{"formula": "Ga₃Al₂N₃Sb₂", "sg": "Cm", "xc": "DFT (r2SCAN)", "density [g/cm³]": 5.199, "mean nearest-neighbour distance [angstrom]": 2.058, "a [angstrom]": 20.85, "b [angstrom]": 3.222, "c-axis lattice parameter [angstrom]": 5.279, "lattice parameter β (conventional cell) [deg]": 98.68}
{"formula": "Hf₃Co₄Ge₂Si₂", "sg": "C2/m", "case": "substitutional yttrium impurity at the hafnium site (6-fold site), 1 in 9", "xc": "DFT (PBEsol)", "average DOS within approximately ±0.4 eV of the Fermi level [states/eV per atom]": 0.650}
{"formula": "K₂YScTe₄ (potassium yttrium scandium telluride)", "sg": "P2/m", "case": "neutral potassium vacancy (site 2 of 2), 32-atom cell, from the pure elements", "xc": "hybrid DFT (HSE06)", "remark": "doubtful: it includes the strain energy of another functional's geometry", "defect formation enthalpy ΔH_f [eV]": 2.8}
{"formula": "AgGaSTe", "sg": "I212121", "xc": "AM05", "volume [A^3/atom]": 26}
{"formula": "Ge₂N₂O", "sg": "Cm", "case": "substitutional zinc impurity at the germanium site, 1 in 12", "xc": "DFT (PBEsol)", "remark": "doubtful: it relaxed to a cell whose proportions differ from the given one's by over 8%", "calculated largest E_g near the Fermi energy [eV]": 2.332, "calculated gap between the highest occupied and lowest unoccupied levels [eV]": 0.000}
{"formula": "intermetallic CoNi(112̄0)", "sg": "P6̄m2", "case": "7.4 Å film", "xc": "DFT-LDA", "magnetic moment per atom [μ_B/atom]": 1.2}
{"formula": "LiNbO3-type ZnPbO3", "sg": "R3c", "case": "neutral Zn vacancy, 40-atom cell", "xc": "DFT (r2SCAN)", "total magnetization of the cell [μB]": 2, "maximum local spin moment [μB]": 0.184}
{"formula": "Zr3Ir2RhGa3", "sg": "P-62m", "case": "(10-10) surface, 18.6 Å film", "xc": "rev-vdW-DF2", "calculated band-gap energy [eV]": 0.0}
{"formula": "Cu₂GaAsSe₄", "sg": "I4̄2m", "xc": "DFT (PBEsol)", "formation energy per atom [eV atom⁻¹]": -0.2}
{"formula": "ZrMn6AlIn5", "sg": "P-6m2", "xc": "PET-OMat-S (machine-learned potential)", "formation energy per atom [eV atom⁻¹]": 0.0}
{"formula": "intermetallic Ti₂MoAl₅", "sg": "P4/mmm", "case": "substitutional niobium impurity at the titanium site (site 2 of 2), 1 in 8", "xc": "DFT (r2SCAN)", "a [angstrom]": 3.874, "c-axis lattice parameter [angstrom]": 8.243, "mean dopant-site bond length (CN = 12) [angstrom]": 2.810, "volumetric strain based on volume per atom [%]": 0.279}
{"formula": "CuAlSeTe", "sg": "Cc", "case": "(010) surface, 12.2 Å film", "xc": "DFT (r2SCAN)", "γ_surf [J/m²]": 0.4}
{"formula": "HfVSe3Te", "sg": "Cm", "xc": "MS-PBEl", "average DOS within approximately ±0.2 eV of the Fermi level [states/eV per atom]": 0.366, "spin polarisation near the Fermi level [%]": 58.88, "maximum local spin moment [μB]": 1.615}
{"formula": "intermetallic V₂WFe", "sg": "Fm3̄m", "xc": "DFT (PBEsol)", "remark": "without LO-TO splitting", "highest Γ-point phonon frequency [1/cm]": 274}
{"formula": "SrCuZn3", "sg": "C2/c", "case": "K substituting for Sr, 1 in 6", "xc": "DFT (r2SCAN)", "average DOS within approximately ±0.4 eV of the Fermi level [states/eV per atom]": 0.462}
{"formula": "Sr₂CdSb₂ (strontium cadmium antimonide)", "sg": "Cmc2₁", "case": "(110) slab, 9.1 Å film", "xc": "DFT (r2SCAN)", "γ_surf [J/m²]": 0.8}
{"formula": "MgZnSe₂ (magnesium zinc selenide)", "sg": "Cm", "case": "substitutional nickel impurity at the zinc site (site 1 of 2), under +0.8% of biaxial strain in the (10-10) plane ({211} on the underlying cubic axes), 1 in 8", "xc": "DFT-LDA", "remark": "doubtful: the moment doesn't fit the electron count, so bands are partly filled on this k-mesh", "total magnetization of the cell [μB]": 1.764, "maximum local spin moment [μB]": 1.028}
{"formula": "ZrNbNO₃", "sg": "P2₁", "case": "neutral nitrogen vacancy, 24-atom cell", "xc": "hybrid DFT (HSE06)", "maximum host-atom displacement Δr_max [angstrom]": 0.104}
{"formula": "intermetallic PdPb₂(100)", "sg": "I4/mcm", "case": "13.8 Å film", "xc": "hybrid DFT (HSE06)", "average DOS within approximately ±0.2 eV of the Fermi level [states/eV per atom]": 0.449}
{"formula": "CaRh₆As₄ (calcium rhodium arsenide)", "sg": "P6̄m2", "xc": "hybrid DFT (HSE06)", "average DOS within approximately ±0.4 eV of the Fermi level [states/eV per atom]": 0.348}
{"formula": "hexagonal LiCdBO₃", "case": "neutral cadmium vacancy, 36-atom cell", "xc": "DFT (PBEsol)", "remark": "doubtful", "total magnetization of the cell [μB]": 0.336, "maximum local spin moment [μB]": 0.236}
{"formula": "ZrTa₂WC₄ (zirconium tantalum tungsten carbide)", "sg": "I4̄m2", "case": "(100) slab, 6.7 Å film", "xc": "hybrid DFT (HSE06)", "average DOS within approximately ±0.2 eV of the Fermi level [states/eV per atom]": 0.213}
{"formula": "Li2O", "sg": "Fm-3m", "case": "(110) surface, 8.1 Å film", "xc": "evGW0@r²SCAN", "remark": "doubtful", "calculated minimum direct band gap [eV]": 6.557}
{"formula": "LuPdAl", "sg": "P-62m", "xc": "r²SCAN+rVV10", "calculated band-gap energy [eV]": 0.0}